First-principles data

DFT-r2SCAN run on Ru₃Pt (space group Imm2), +1.5% shear strain between [100] and [010] finished: calculated electronic band gap = 0.00 eV